Computed values

Cs₂FeSbSe₄ in P-1 by r2SCAN+rVV10 → computed direct band gap 1.34 eV
KMg₄P₃ in R-3m by HSE06 → computed direct band gap 2.16 eV
Cs₂NaBF₆ in Fm-3m by HSE06 → computed direct band gap 8.36 eV
LiInSe2 in P-42c by HSE06 → computed direct band gap 2.30 eV; vs experimental value: LiInSe2 (orthorhombic, Pna21): band gap 2.86 eV (direct)
KTm(SO4)2 in C2/m by HSE06 (remark: 4f levels left out) → computed direct band gap 7.79 eV
BaNi₂V₂O₈ in R-3 by HSE06 → computed direct band gap 4.05 eV
CsClO4 in I41/amd by HSE06 → computed direct band gap 7.70 eV
Lu₃YTeSe₅ in Cm by HSE06 → computed direct band gap 2.14 eV
CsCrI₃ in C2/c by r2SCAN → computed direct band gap 0.80 eV
MgCd₂(O₂)₃ in C2/m by r2SCANh → computed direct band gap 3.26 eV, mass density 5.36 g/cc, formation energy with respect to competing phases 250 meV per atom
Li2PbF6 in P-31m by HSEsol → computed direct band gap 5.76 eV, computed E_gap with SO coupling 5.65 eV, mass density 5.59 g/cc, formation energy with respect to competing phases -51 meV per atom
HfZrI₄ in P2₁/m by HSE06 → computed direct band gap 0.78 eV